Computed values

r2SCAN + T-matrix and Boltzmann transport predicts that the point defect Pt(C) in 3C-SiC [F-43m] (net charge +2 per defect, number density 1 x 10^20/cm^3, scattering by free charge carriers excluded) (remark: this method missed its lab check on dopants that give free carriers; the defect's scattering is probably a little low) has a relative decrease in lattice thermal conductivity κL at 300 K of 67 % and a defect-induced thermal resistivity at 300 K of 4.0 m K/kW.

HSE06 (partly with r2SCAN force constants) + T-matrix and Boltzmann transport gives the point defect Fe(Al) in w-AlN (isotropic average, defect density 1e20 cm-3, -1 charge state, 4 unpaired spins, electron-phonon scattering not included) (remark: the same calculation in r2SCAN missed its lab check on dopants that give free carriers; the defect's scattering is probably a little low; leaves out scattering by the defect's spin or reorientation) a relative decrease in lattice thermal conductivity κL at 300 K of 58 % and a defect-induced thermal resistivity at 300 K of 4.1 m K/kW.

HSE06 (partly with r2SCAN force constants) + T-matrix and Boltzmann transport gives the point defect Rh(C) in C [Fd-3m] (net charge +1 per defect, number density 1 x 10^20/cm^3, scattering by free charge carriers excluded) (remark: the same calculation in r2SCAN missed its lab check on dopants that give free carriers; from a small supercell, whose images affect the defect strongly) a relative decrease in lattice thermal conductivity κL at 300 K of 77 % and a defect-induced thermal resistivity at 300 K of 1.3 m K/kW.

HSE06 (partly with r2SCAN force constants) + T-matrix and Boltzmann transport predicts that the point defect Hf(Zn) in ZnInGaO4 [R3m] (ordered host, defect charge +2, defect density 1E20/cm³, carrier scattering of phonons omitted, direction-averaged) (remark: the same calculation in r2SCAN missed its lab check on dopants that give free carriers; the defect's scattering is probably a little low; the real, disordered material conducts heat much less well; probably a little high, from the phonon mesh) has a relative decrease in lattice thermal conductivity κL at 300 K of 22 % and a defect-induced thermal resistivity at 300 K of 11 m K/kW.

PBEsol (partly with r2SCAN force constants) + T-matrix and Boltzmann transport gives the point defect Ni(Si) in zinc blende Ge0.5Si0.5 [F-43m] (ordered structure, neutral charge state, defect concentration 1×10²⁰ cm⁻³) (remark: the same calculation in r2SCAN missed its lab check; rough, as its electronic state depends on the k-points; the real, disordered material conducts heat much less well; the force constants are rough; sensitive to a small gap between the defect's levels) a relative decrease in lattice thermal conductivity κL at 300 K of 79 % and a defect-induced thermal resistivity at 300 K of 35 m K/kW.